Computed values

With r2SCAN+rVV10, we obtain for an inhibitor layer of methanethiol (bound by MeSH + NH2* → CH3S* + NH3) on amorphous Si3N4 with 4.3 NH2 and 4.3 NH per nm² (1.16 nm² cell) (remark: this method missed its lab check on layers' densities and losses; one patch of a glass that a learned potential made; the slab has a lower form; this layer may not form) a reaction energy per added molecule from 0 to 0.9 per nm² of -0.20 eV, a reaction energy per added molecule from 0.9 to 1.7 per nm² of -0.18 eV, a reaction energy per added molecule from 1.7 to 2.6 per nm² of -0.09 eV, a reaction energy per added molecule from 2.6 to 3.4 per nm² of 0.05 eV and a reaction energy per added molecule from 3.4 to 4.3 per nm² of 0.53 eV.

With rev-vdW-DF2//r2SCAN+rVV10, we obtain for an inhibitor layer of 1,2,4-triazole (bound by triazole + OH* → C2H2N3* + H2O) on a-SiO2 (4.1 OH/nm²) (1.45 nm² supercell) (remark: r2SCAN+rVV10 missed its lab check on layers' densities and losses; one patch of a glass that a learned potential made; the slab has a lower form; this layer may not form) a reaction energy per added molecule from 0 to 0.7 per nm² of 0.05 eV, a reaction energy per added molecule from 0.7 to 1.4 per nm² of 0.64 eV, a reaction energy per added molecule from 1.4 to 2.1 per nm² of 0.32 eV and a reaction energy per added molecule from 2.1 to 2.8 per nm² of 0.64 eV.

Calculations on an inhibitor layer of bis(dimethylamino)dimethylsilane (bound by SiMe2(NMe2)2 + H* → SiC4H12N* + C2H7N) on a-HfO2 (6.7 OH/nm²) (1.19 nm² supercell) with HSE06-D3(BJ)//r2SCAN+rVV10 (remark: r2SCAN+rVV10 missed its lab check on layers' densities and losses; one patch of a glass that a learned potential made; sensitive to the site; the full layer is bonded otherwise than a lone molecule) yield a reaction energy per added molecule from 0.8 to 1.7 per nm² of -1.41 eV and a reaction energy per added molecule from 1.7 to 2.5 per nm² of -0.76 eV.

With rev-vdW-DF2//r2SCAN+rVV10, we obtain for an inhibitor layer of hexafluoroacetylacetone (enol) (bound by Hhfac → C5HO2F6* + ½ H2) on bare TiN(100) (1.78 nm² cell) (remark: r2SCAN+rVV10 missed its lab check on layers' densities and losses; its electronic state is in doubt) a reaction energy per added molecule from 0 to 0.6 per nm² of -2.62 eV, a reaction energy per added molecule from 0.6 to 1.1 per nm² of -2.56 eV, a reaction energy per added molecule from 1.1 to 1.7 per nm² of -2.53 eV and a reaction energy per added molecule from 1.7 to 2.2 per nm² of -2.27 eV.

With r2SCAN+rVV10, we obtain for an inhibitor layer of methanesulfonic acid (bound by MeSO3H + OH* → CH3SO3* + H2O) on a-Al2O3 (7.2 OH/nm²) (1.11 nm² supercell) (remark: this method missed its lab check on layers' densities and losses; one patch of a glass that a learned potential made; the slab has a lower form) a reaction energy per added molecule from 0 to 0.9 per nm² of -1.38 eV, a reaction energy per added molecule from 0.9 to 1.8 per nm² of -1.17 eV, a reaction energy per added molecule from 1.8 to 2.7 per nm² of -0.71 eV, a reaction energy per added molecule from 2.7 to 3.6 per nm² of -0.71 eV and a reaction energy per added molecule from 3.6 to 4.5 per nm² of 0.20 eV.

With r2SCAN+rVV10 on rev-vdW-DF2 geometries, we obtain for an ordered monolayer of the amine C12H27N (R-NH2 → RNH2*, R = dodecyl) on (0001) face of bare ruthenium (remark: not checked against measurements; a small difference, which magnifies errors) a reaction energy per additional molecule as coverage goes from 3.97 to 4.54 nm⁻² (negative if favourable) of -1.5 eV and a reaction energy per additional molecule as coverage goes from 4.54 to 5.29 nm⁻² (negative if favourable) of -1.1 eV.

With optB88-vdW//r2SCAN+rVV10, we obtain for an inhibitor layer of iodoethane (bound by EtI → C2H5* + I*) on bare copper(111) (1.48 nm² supercell) (remark: r2SCAN+rVV10 missed its lab check on layers' densities and losses) a reaction energy per added molecule from 0 to 0.7 per nm² of -1.25 eV, a reaction energy per added molecule from 0.7 to 1.3 per nm² of -1.33 eV, a reaction energy per added molecule from 1.3 to 2 per nm² of -1.46 eV, a reaction energy per added molecule from 2 to 2.7 per nm² of -1.47 eV and a reaction energy per added molecule from 2.7 to 3.4 per nm² of -0.24 eV.

Calculations on an ordered monolayer of the carboxylic acid C19H38O2 (R-COOH → RCOO* + ½ H2, R = octadecyl) on (111) face of bare iridium with BEEF-vdW on rev-vdW-DF2 geometries (remark: not checked against measurements; a thicker slab probably binds a little more strongly; a small difference, which magnifies errors) yield a reaction energy per additional molecule as coverage goes from 3.93 to 4.49 nm⁻² (negative if favourable) of -1.1 eV and a reaction energy per additional molecule as coverage goes from 4.49 to 5.24 nm⁻² (negative if favourable) of -1.3 eV.

Calculations on an ordered monolayer of the thiol C12H10S (R-SH → RS* + ½ H2, R = biphenyl-4-yl) on (110) face of bare molybdenum with rev-vdW-DF2 (remark: not checked against measurements; a small difference, which magnifies errors) yield a reaction energy per additional molecule as coverage goes from 3.58 to 4.09 nm⁻² (negative if favourable) of -2.3 eV and a reaction energy per additional molecule as coverage goes from 4.09 to 4.77 nm⁻² (negative if favourable) of -3.7 eV.

Calculations on an ordered monolayer of the carboxylic acid C7H5F9O2 (R-COOH → RCOO* + H*, R = 1H,1H,2H,2H-perfluorohexyl, H* on a surface anion) on adsorbate-free Cu2O(111) with r2SCAN+rVV10 on rev-vdW-DF2 geometries (remark: not checked against measurements; a non-stoichiometric surface may be more stable; a small difference, which magnifies errors; at one density or more, protons moved, so the layer isn't quite the equation's product; at one density or more, includes a rearrangement of the surface) yield a reaction energy per additional molecule as coverage goes from 1.61 to 2.15 nm⁻² (negative if favourable) of -1.7 eV and a reaction energy per additional molecule as coverage goes from 2.15 to 3.23 nm⁻² (negative if favourable) of -2.2 eV.

Calculations on an ordered monolayer of the sulfonic acid C18H38O3S (R-SO3H → RSO3* + H*, R = octadecyl, H* on a surface anion) on bare m-WO3(001) surface with optB88-vdW on rev-vdW-DF2 geometries (remark: not checked against measurements; a small difference, which magnifies errors; at one density or more, protons moved, so the layer isn't quite the equation's product) yield a reaction energy per additional molecule as coverage goes from 1.84 to 3.69 nm⁻² (negative if favourable) of -3.6 eV.

With rev-vdW-DF2, we obtain for an ordered monolayer of the thiol C7H8S (R-SH → RS* + ½ H2, R = benzyl) on (111) face of bare gold (remark: not checked against measurements; without the metal adatoms that real thiolates bind; without the herringbone reconstruction; a small difference, which magnifies errors) a reaction energy per additional molecule as coverage goes from 3.43 to 3.92 nm⁻² (negative if favourable) of -0.8 eV and a reaction energy per additional molecule as coverage goes from 3.92 to 4.58 nm⁻² (negative if favourable) of -1.5 eV.

Calculations on an inhibitor layer of butanal (bound by butanal + H* → C4H9O*) on H/Si(100)-(2×1) at one H per dimer atom (1.18 nm² supercell) with HSE06-D3(BJ)//r2SCAN+rVV10 (remark: r2SCAN+rVV10 missed its lab check on layers' densities and losses; this layer may not form) yield a reaction energy per added molecule from 0 to 0.8 per nm² of -1.95 eV, a reaction energy per added molecule from 0.8 to 1.7 per nm² of -1.93 eV, a reaction energy per added molecule from 1.7 to 2.5 per nm² of -2.03 eV, a reaction energy per added molecule from 2.5 to 3.4 per nm² of -2.05 eV, a reaction energy per added molecule from 3.4 to 4.2 per nm² of -1.88 eV and a reaction energy per added molecule from 4.2 to 5.1 per nm² of -2.04 eV.

Calculations on an ordered monolayer of the thiol C8H18S (R-SH → RS* + ½ H2, R = octyl) on (111) face of bare rhodium with BEEF-vdW on rev-vdW-DF2 geometries (remark: not checked against measurements; a small difference, which magnifies errors) yield a reaction energy per additional molecule as coverage goes from 4.02 to 4.60 nm⁻² (negative if favourable) of -1.6 eV and a reaction energy per additional molecule as coverage goes from 4.60 to 5.36 nm⁻² (negative if favourable) of -2.1 eV.

With r2SCAN+rVV10, we obtain for an inhibitor layer of acetic acid (bound by AcOH → C2H3O2* + ½ H2) on bare tungsten(110) (1.48 nm² supercell) (remark: this method missed its lab check on layers' densities and losses) a reaction energy per added molecule from 0 to 0.7 per nm² of -2.27 eV, a reaction energy per added molecule from 0.7 to 1.3 per nm² of -2.33 eV, a reaction energy per added molecule from 1.3 to 2.7 per nm² of -2.34 eV, a reaction energy per added molecule from 2.7 to 3.4 per nm² of -2.41 eV, a reaction energy per added molecule from 3.4 to 4 per nm² of -2.52 eV and a reaction energy per added molecule from 4 to 4.7 per nm² of -2.38 eV.

With rev-vdW-DF2//r2SCAN+rVV10, we obtain for an inhibitor layer of butanethiol (bound by BuSH → C4H9S* + H*) on bare C54 TiSi2(001) surface (1.57 nm² supercell) (remark: r2SCAN+rVV10 missed its lab check on layers' densities and losses; the slab has a lower form) a reaction energy per added molecule from 0 to 0.6 per nm² of -2.06 eV, a reaction energy per added molecule from 0.6 to 1.3 per nm² of -2.15 eV, a reaction energy per added molecule from 1.3 to 1.9 per nm² of -2.14 eV, a reaction energy per added molecule from 1.9 to 2.6 per nm² of -1.93 eV, a reaction energy per added molecule from 2.6 to 3.2 per nm² of -1.79 eV and a reaction energy per added molecule from 3.2 to 3.8 per nm² of -1.76 eV.

With optB88-vdW//r2SCAN+rVV10, we obtain for an inhibitor layer of ethanol (bound by EtOH + OH* → C2H5O* + H2O) on monoclinic ZrO2(-111), hydroxylated (4.5 bridging OH per nm²) (1.33 nm² supercell) (remark: r2SCAN+rVV10 missed its lab check on layers' densities and losses) a reaction energy per added molecule from 0 to 0.8 per nm² of -0.24 eV, a reaction energy per added molecule from 0.8 to 1.5 per nm² of -0.24 eV, a reaction energy per added molecule from 1.5 to 2.3 per nm² of -0.26 eV, a reaction energy per added molecule from 2.3 to 3 per nm² of -0.27 eV, a reaction energy per added molecule from 3 to 3.8 per nm² of -0.27 eV and a reaction energy per added molecule from 3.8 to 4.5 per nm² of -0.21 eV.